{"formula": "gas-phase reaction Co(MeCp)2 + H2O → Co(MeCp)(OH) + MeCpH", "xc": "transition-state theory on ωB97M-V//PBE0-D3(BJ)", "remark": "not checked against measurements; a ground state's spin is unsure; the products need a change of spin; the barrier from the reactants' complex may be much higher", "decadic logarithm of the rate per molecule (s⁻¹) at T = 200 °C with 100 Pa of the co-reactant": -10.3, "decadic logarithm of the rate per molecule (s⁻¹) at T = 300 °C with 100 Pa of the co-reactant": -8.1, "decadic logarithm of the rate per molecule (s⁻¹) at T = 400 °C with 100 Pa of the co-reactant": -6.5}
{"formula": "a-HfO2 with a surface OH coverage of 6.7 per nm²", "case": "reaction O-H* + RuCp2 → O-Ru(C5H5)* + CpH (RuCp2 = bis(cyclopentadienyl)ruthenium), cell footprint 1.19 nm²", "xc": "r2SCAN+rVV10", "remark": "one patch of a glass that a learned potential made", "Bader partial charge on the reacting O atom in the transition-state structure [e]": -1.32, "Bader partial charge on the reacting H atom in the transition-state structure [e]": 0.16, "Bader partial charge on the reacting Ru atom in the transition-state structure [e]": 0.78}
{"formula": "Cl-covered Ge(001)-2×1", "case": "reaction SiCl2(g) + Cl* → SiCl3* (insertion in a surface bond) at a surface Ge atom, 2.56 nm² cell", "xc": "r2SCAN+rVV10", "bond distance of the new Si-Ge bond in the product state [angstrom]": 2.39, "bond distance of the new Si-Cl bond in the product state [angstrom]": 2.04}
{"formula": "gaseous AlF3⁻", "case": "doublet, anion of: aluminium trifluoride", "xc": "ωB97X-D3(BJ)", "vibrational wavenumber in the harmonic approximation (mode 1 out of 6, lowest first) [1/cm]": 221, "vibrational wavenumber in the harmonic approximation (mode 2 out of 6, lowest first) [1/cm]": 224, "vibrational wavenumber in the harmonic approximation (mode 3 out of 6, lowest first) [1/cm]": 314, "vibrational wavenumber in the harmonic approximation (mode 4 out of 6, lowest first) [1/cm]": 624, "vibrational wavenumber in the harmonic approximation (mode 5 out of 6, lowest first) [1/cm]": 741, "vibrational wavenumber in the harmonic approximation (mode 6 out of 6, lowest first) [1/cm]": 741}
{"formula": "low-density a-InGaZnO4 (ρ = 5.24 g/cm³)", "case": "O atom (bonded to 1 In, 2 Ga and 1 Zn at 1.83 to 2.29 Å), no defects, quench #3", "xc": "DFT (r2SCAN)", "remark": "such values missed their lab check; a learned potential made the glass", "NQCC C_Q for ¹⁷O [MHz]": -3.51, "electric field gradient asymmetry parameter": 0.43}
{"formula": "amorphous In-Ga oxide (In:Ga = 1:5)", "case": "O atom (bonded to 1 In and 2 Ga at 1.83 to 2.16 Å), defect-free, quenched sample 1", "xc": "LAK on r2SCAN geometries", "remark": "such values missed their lab check; a learned potential made the glass", "NQCC C_Q for ¹⁷O [MHz]": 4.21}
{"formula": "MnP-type NiSi", "sg": "Pnma", "case": "As on Si's site next to a vacancy of Si, in the lowest form on its migration path", "xc": "DFT (r2SCAN)", "remark": "not checked against measurements", "trace of the relaxation volume tensor [Å3]": -0.9}
{"formula": "the gas-phase dissociative ionization e⁻ + SiF2(NiPr2) → SiF2⁺ + NiPr2 + 2 e⁻", "xc": "r2SCAN-D4//ωB97X-D3(BJ)", "remark": "not checked against measurements", "thermochemical threshold at 0 K [eV]": 12.55}
{"formula": "SiH3(NiPr2) on an otherwise clean Rh(111) surface", "case": "adsorbed without dissociation, 1.01/nm²", "xc": "r2SCAN+rVV10", "remark": "at best metastable, as a reacted form is lower in r2SCAN+rVV10", "shortest H(adsorbate)-Rh(surface) bond length [angstrom]": 2.24, "largest Δd(C-H) on adsorption [angstrom]": 0.019, "largest Δd(Si-H) on adsorption [angstrom]": -0.011}
{"formula": "organosilicate glass (SiCOH) with one methyl group to each Si (modelled as Si22C22O33H66)", "case": "one H2 molecule, at one cell's lowest site, centred 2.7 Å from the nearest atom of the undisturbed glass, closest contact H to H 2.54 Å", "xc": "rev-vdW-DF2 on r2SCAN+rVV10 geometries", "remark": "not checked against measurements; the glass is a bond-switching model", "solution energy (relative to the free gas, negative if bound) [eV]": -0.11}
{"formula": "tetragonal GeO2", "case": "V_O-V_O pair, lowest-energy configuration for each charge state", "xc": "DD-r2SCAN", "remark": "not checked against measurements", "(+/0) CTL above the VBM [eV]": 3.69, "pressure coefficient of the energy separation from the VBM up to the (+1/0) level [meV/GPa]": -16, "d(EC − ET)/dp, +1/0 level [meV/GPa]": 68}
{"formula": "alpha-Al2O3", "case": "interstitial Ru (Ru_i) diffusion, path: the lowest for long-range travel within one plane, charge +1", "xc": "DFT (r2SCAN)", "remark": "a rival form or path lies close; the supercell may bias an open shell's anisotropy; not checked against measurements", "strain derivative of the migration barrier for biaxial strain in the (001) plane (tensile positive) [meV/%]": 8, "(∂Em/∂ε)_min over orientations, uniaxial stress along [100], tension positive [meV/%]": -56, "maximum strain derivative of the migration barrier over orientations, uniaxial stress along [100] (tensile strain positive) [meV/%]": 47}